First-principles data

r2SCAN predicts that the ordered inverse spinel magnesium orthostannate (110) surface [P4122, no. 91] (terminated by a half layer of Mg, with MgO2 beneath, from the bulk band edges) has an electron affinity (EA) of 2.85 eV. r²SCAN+U predicts that the Ca4NiO6 (10-11) surface [R-3c, no. 167] (O-terminated, with 2 Ca beneath, from the bulk band edges) has an electron affinity (EA) of 2.37 eV. r²SCAN+U gives the (001) surface plane of iron(III) selenate (Fe2(SeO4)3) [P21/c, no. 14] (O-terminated, with O and 2 O beneath, from the bulk band edges) an electron affinity (EA) of 6.30 eV. r²SCAN+U predicts that the (10-10) surface of Ba2CrNbO6 [P63/mmc] (ending in 2 O over half a plane of Ba2Cr4O2 and 4 O, from the bulk band edges) has an electron affinity (EA) of 2.28 eV. HSE06 gives the Ba3HfSn2O9 (10-10) surface [P-3m1, no. 164] (terminated by a half layer of O, with BaSnO, 2 O and BaHfO beneath, from the bulk band edges) an electron affinity (EA) of 2.84 eV. r²SCAN+rVV10 gives the (11-20) surface of NaLa6OsI12 [R-3] (ending in I over I, from the bulk band edges) an electron affinity (EA) of 3.81 eV. r2SCAN gives the (001) surface of Hf2Pd2InBi [I-42d] (ending in 2 Pd over Hf2InBi, from the bulk band edges) an electron affinity (EA) of 3.78 eV. HSE06 gives the BaAg2GeSeS3 (1-11) surface [P1, no. 1] (SeS-terminated, with BaAg2Ge beneath, from the bulk band edges) an electron affinity (EA) of 3.65 eV. r2SCAN predicts that the (102) surface plane of barium nitridoborate (Ba3B2N4) [P212121, no. 19] (terminated by a half layer of N, with a half layer of Ba, a half layer of N and N beneath, from the bulk band edges) has an electron affinity (EA) of 0.67 eV. HSE06 gives the (110) surface of La3BiSe6 [Cmc21] (ending in Se over La, from the bulk band edges) an electron affinity (EA) of 3.58 eV. r²SCAN+rVV10 gives the C9H10AgNO2 (012) surface [P21, no. 4] (terminated by H (out of CNH3), with H, C (out of CH2), C, 2 H, H (out of CH4), C, OH, ONH, a half layer of C, Ag2C2 (out of Ag2C3H2), C2O, CH, CNH2 (out of CNH3) and 2 H beneath, from the bulk band edges) an electron affinity (EA) of 1.48 eV. r²SCAN+rVV10 gives the Rb2Se3 (110) surface [Cmc21, no. 36] (Rb-terminated, with Se and Se beneath, from the bulk band edges) an electron affinity (EA) of 3.13 eV.